According to r2SCAN, a Si dangling bond with three Si back-bonds in the near-interface region of Si(001) covered by HfSiO4 (0.6 Å into the Si from interface 1, the upper (001) face of Si against HfSiO4, total charge +1, reaction: Si-H + H in a bond of the channel → bare Si + H2) (remark: one path at one site in one model; the H2 is bound to the site; the reactants have a lower arrangement; the same calculation in HSE06 missed its lab check) has a relative energy of the initial configuration (zero: isolated neutral dangling bond + gaseous H2 + hole at the top of the Si valence band) of -0.16 eV.
According to HSE06 on r²SCAN geometries, a Zn atom (bonded to 3 O and 1 H; to 4 O without the defect; 1.94 Å from the defect) at an O vacancy holding one H (charge -1; as H on metal; the missing O was bonded to 1 Ga and 3 Zn; nearest metals Ga at 1.8 Å, Zn at 2.1 Å, Zn at 2.2 Å, Zn at 2.8 Å and Zn at 3.2 Å) in amorphous gallium-zinc oxide (1:2 Ga:Zn) (remark: such values missed their lab check; a learned potential made the glass; metals trap two of the electrons, and in HSE06 such forms are almost never as stable as charge +1) has a zinc-67 quadrupolar coupling C_Q of 38.0 MHz.
At the r²SCAN+rVV10 level, a wurtzite-type AlN(0001) layer contacted on both sides by grounded CoAl(110) electrodes (8 cation planes thick, CsCl-type CoAl strained to fit the film, abrupt single-domain model, polarized from bottom to top, with one N vacancy in the outermost layer at the top interface, one per 42 Å², neutral cell) (remark: not checked against measurements) shows a post-relaxation distance from the vacant lattice site to the closest N of 2.99 angstrom, a post-relaxation distance from the vacant lattice site to the closest Co of 2.94 angstrom and a post-relaxation distance from the vacant lattice site to the closest Al of 1.67 angstrom.
At the r²SCAN molecular dynamics level, the recoil ejection of Si from the surface of Si(100)-(2×1), with one NH2 and one H on each dimer, and every NH2 on the same side of the row (kick along the outward normal to the Si atom, which has 4 Si-Si bonds to the surface and lies 3.49 Å below the highest atom, 1.18 nm² cell at 0 K, one trajectory after a recoil of 13.48 eV) shows a ΔPE at 5.71 fs of 1.62 eV, a ΔPE at 12.06 fs of 4.30 eV, a ΔPE at 18.11 fs of 5.43 eV, a ΔPE at 26.26 fs of 6.52 eV, a ΔPE at 34.95 fs of 7.21 eV and a ΔPE at 45.81 fs of 7.64 eV.
According to PBEsol ΔSCF on r²SCAN geometries, an N atom (bonded to 3 Ta at 2.06 to 2.68 Å and 2 Hf at 2.10 to 2.15 Å; 0.8 Å from the defect's centre; 1.5 Å into the monoclinic HfO2(001) from the electrode's outer plane) at an O vacancy (1.9 Å into the monoclinic HfO2(001) from the electrode's outer plane) in a stack of monoclinic HfO2(001) between TaN(001) electrodes (remark: atoms' shifts narrowly missed their lab check; one small model of the interface; the stack has a lower, rebuilt form; atoms move off their sites) has a Fermi-level-referenced N 1s binding energy (calibrated with one measured line) of 397.30 eV, a N 1s binding energy shift with respect to the average peak position within the electrode without the defect of -0.71 eV, an initial-state contribution to the N 1s core-level shift relative to the mean line position inside the electrode without the defect of -0.80 eV and a screening contribution to the N 1s binding-energy shift, referenced to the average inside the electrode of the defect-free stack of 0.09 eV.
At the LDA + Landauer transport level, the Σ3 (112)[1-10] symmetric tilt grain boundary in L1₂ Al3Sc with Mn at the Al site (0.61 solute atoms per nm²) (remark: the same calculation in r2SCAN missed its lab check on pure metals' clean boundaries; what a magnetic solute adds depends strongly on the functional; may not be converged) shows a specific resistance, ↑ spin channel only of 3.72 fΩ m² and a RA_↓ of 3.55 fΩ m².
At the r²SCAN+rVV10 level, layered hexagonal phase of GaN containing zinc at 6.25% and tungsten at 2.08% of the cation sites, constrained to stay flat (stress-free, one quasi-random Ga44Zn3WN48 cell) shows a Ga effective coordination number of 3.5, a mean bond length around Ga of 1.938 angstrom, a Zn effective coordination number of 3.3, a mean bond length around Zn of 1.988 angstrom, a W effective coordination number of 3.9 and a mean bond length around W of 1.901 angstrom.
At the ωB97M-V//ωB97X-D3(BJ) level, the gas-phase dissociation Nb(O)Et3 → NbEt3 + O (remark: not checked against measurements) shows a D_0 of 7.71 eV.
According to harmonic transition-state theory on rev-vdW-DF2, the reaction MoH2Cp2* → MoHCp2* + H* on Si-terminated tetragonal MoSi2(112) precovered with 7.3 H per nm² (1.65 nm² cell) (remark: this method missed its lab check on clean surfaces' barriers; the surface itself rearranges; may be too fast, as any rise to the separated fragments isn't counted) has a log10(k_1/s⁻¹), forward step, T = 200 °C of 6.7, a log10(k_1/s⁻¹), forward step, T = 300 °C of 7.8 and a log10(k_1/s⁻¹), forward step, T = 400 °C of 8.5.
According to r2SCAN, the Sn_Hf–W_Hf pair in monoclinic HfO2 (space group P2_1/c, No. 14) (charge +2) (remark: such values missed their lab check, which had only other elements) has an initial-state Hf 4f core-level binding energy shift relative to the pristine crystal for an atom 3.2 Å from the defect center of 0.60 eV and an initial-state Hf 4f core-level binding energy shift relative to the pristine crystal for an atom 4.4 Å from the defect center of 0.24 eV.
At the HSE06 level, the Be_Ga–Fe_Ga pair in wurtzite GaN (space group P6_3mc, No. 186) (charge -1, spin 5/2, about C1 symmetry, nucleus: Ga with 4 N at 1.93 to 1.96 Å, 3.22 Å from the atom with the most spin) shows a ⁶⁹Ga quadrupole coupling constant of -3.22 MHz, a nuclear quadrupole coupling asymmetry η of 0.78, a net unpaired spin inside the atomic Voronoi polyhedron of 0.009 electrons, a PAW-sphere s spin population of the atom of 0.002 electrons, a local p-channel spin population (PAW-sphere projection) of 0.004 electrons and a d-projected spin magnetization within the atom's PAW sphere of 0.004 electrons.
At the HSE06 ΔSCF on r²SCAN geometries level, a Zn atom (neighbours O at 1.94, 2.05 and 2.09 Å; H at 1.54 Å; nearest metal Ga at 2.70 Å; 1.54 Å from the defect) at an O vacancy with one H 2.5 Å away (charge -1; as H on metal; the missing O was bonded to 2 In and 2 Zn; the metals nearest to the vacant site are In at 1.7 Å, Zn at 1.8 Å, In at 2.1 Å, Zn at 2.3 Å and Ga at 3.4 Å) in low-density non-crystalline InGaZnO4 (mass density 5.24 g/cm³) (remark: not checked against measurements; a learned potential made the glass; it may ionize in a larger cell; metals trap two of the electrons, and in HSE06 such forms are almost never as stable as charge +1; without the cell's charged background, about 0.2 eV higher per unit of positive charge) shows an E_B(Zn 2p) − ⟨E_B(Zn 2p, defect-free film)⟩ of -0.63 eV.
At the harmonic transition-state theory on rev-vdW-DF2 level, the elementary step Hf(NH)F* → Hf(NH)* + F* at the Hf/N-terminated (100) surface of HfN (remark: this method missed its lab check on barriers) shows a log10(k_1/s⁻¹), forward step, T = 200 °C of -2.2, a log10(k_1/s⁻¹), forward step, T = 300 °C of 0.4, a log10(k_1/s⁻¹), forward step, T = 400 °C of 2.3 and a 300 °C reverse rate constant per site at unit coverages, log10(k/s⁻¹) of 6.7.
At the r2SCAN level, a Zn atom (bonded to 5 O; to 4 O without the defect; 2.34 Å from the defect) at interstitial H (charge -1; as a hydroxyl; nearest metals Zn at 2.3 Å, Zn at 2.4 Å, Zn at 2.5 Å, Zn at 2.6 Å and In at 2.8 Å) in a-InGaZnO (In:Ga:Zn = 2:1:3) (remark: such values missed their lab check; a learned potential made the glass; metals trap two of the electrons, and in HSE06 such forms are almost never as stable as charge +1; includes a lasting rearrangement of the glass) shows a zinc-67 quadrupolar coupling C_Q of 12.8 MHz and an asymmetry parameter of the nuclear quadrupole interaction of 0.14.
According to r²SCAN+rVV10, a (0001)-cut slab of B4 (wurtzite, P63mc) ZnO with 10 cationic layers and vacuum on both sides (2×2 cell, with 2 × (OH⁻ added on the positive face and H⁺ added on the negative face) per 36 Å² cell) (remark: not checked against measurements) has a surface stress f_xx (x along the 6.46 Å cell edge, tensile > 0) of 1.35 N/m, a surface stress f_⊥ (perpendicular to the 6.46 Å cell edge, positive for tension) of 1.21 N/m and a magnitude of the surface stress f_xy (x along the 6.46 Å cell edge) of 0.02 N/m.
According to r2SCAN, a Ga atom (bonded to 4 O; to 5 O without the defect; 2.21 Å from the defect) at an O vacancy (charge 0; the missing O was bonded to 2 In and 2 Ga; nearest metals In at 1.9 Å, Ga at 2.1 Å, Ga at 2.2 Å, In at 2.4 Å and Zn at 2.9 Å) in a-InGaZnO (In:Ga:Zn = 2:1:2) (remark: such values missed their lab check; a learned potential made the glass; it may ionize in a larger cell; the sign means little, as η is near 1) has a ⁷¹Ga quadrupole coupling constant (C_Q) of 15.7 MHz and an asymmetry parameter of the nuclear quadrupole interaction of 0.96.